| Crystal | Space group | Case | Functional | Remark | Result |
|---|---|---|---|---|---|
| digallium pentatelluride (Ga2Te5) | No. 87 | Zn_Ga center, doped with 6.25% zinc | r²SCAN | - | a-axis length 8.107 Å; unit-cell edge length c 6.934 Å; average nearest-neighbor distance at the 4-coordinate dopant site 2.667 Å; per-atom volume change ΔV/V0 -0.833 % |
| Nb5B2As | Fmmm | - | r²SCAN | - | a-axis length 8.861 Å; unit cell dimension b 8.861 Å; unit-cell edge length c 11.65 Å |
| InPt5 | No. 189 | Zn_Pt center (next to 2 In and 10 Pt), 1 of 30 replaced | r²SCAN | - | a-axis length 4.883 Å; unit-cell edge length c 4.643 Å; average nearest-neighbor distance at the 12-coordinate dopant site 2.807 Å; per-atom volume change ΔV/V0 -0.123 % |
| bixbyite In2O3 | Ia-3 | Sr substituting for In (site 2 of 2), 1 in 16 | GGA-PBEsol | - | a-axis length 10.23 Å; average nearest-neighbor distance at the 6-coordinate dopant site 2.408 Å; per-atom volume change ΔV/V0 2.021 % |
| FeRhNi6 | P-6m2 | - | r²SCAN | - | a-axis length 5.033 Å; unit-cell edge length c 4.088 Å |
| Au5Cr3 | No. 65 | Mn_Cr center (next to 8 Au and 4 Cr), 1 of 12 replaced | r²SCAN | not the ground state | a-axis length 7.404 Å; unit cell dimension b 8.513 Å; unit-cell edge length c 4.327 Å; average nearest-neighbor distance at the 12-coordinate dopant site 2.892 Å; per-atom volume change ΔV/V0 -0.097 % |
| Pd3RhZr8 | No. 123 | Pt_Pd center (site 2 of 2), 1 of 12 replaced | r²SCAN | - | a-axis length 3.322 Å; unit-cell edge length c 21.57 Å; average nearest-neighbor distance at the 8-coordinate dopant site 2.892 Å; per-atom volume change ΔV/V0 -0.033 % |
| SnGe2Te3 | No. 8 | - | r²SCAN | - | a-axis length 7.907 Å; unit cell dimension b 4.279 Å; unit-cell edge length c 21.18 Å |
| BaAl2O4 | P6322 | Fe substituting for Al, 25% Fe | HSE | - | a-axis length 5.260 Å; unit-cell edge length c 8.954 Å; average nearest-neighbor distance at the 4-coordinate dopant site 1.858 Å; per-atom volume change ΔV/V0 2.715 % |
| CuNaS | No. 194 | - | HSE | - | a-axis length 3.940 Å; unit-cell edge length c 8.052 Å |
| ScAg2GaS4 | I-4 | - | r²SCAN | - | a-axis length 5.736 Å; unit-cell edge length c 11.11 Å |
| WMoS2Te2 | Pmm2 | Re substituting for Mo (10-fold site), 1 in 4 | r2SCAN+rVV10 | - | a-axis length 3.348 Å; unit cell dimension b 13.56 Å; unit-cell edge length c 5.807 Å; average nearest-neighbor distance at the 2-coordinate dopant site 2.351 Å; per-atom volume change ΔV/V0 -0.008 % |